Calculated properties

| Compound | Case | Method | Remark | Barrier to diffuse 10 Å from its lowest-energy site [eV] |
|---|---|---|---|---|
| extra La atom in porous OSG (SiCOH) with CH3:Si = 2:3 | charge +1, mean over cells | PBEsol on r2SCAN geometries | not checked against measurements; the glass is a bond-switching model; a lower path may be missing; a saddle is unconfirmed | 2.84 |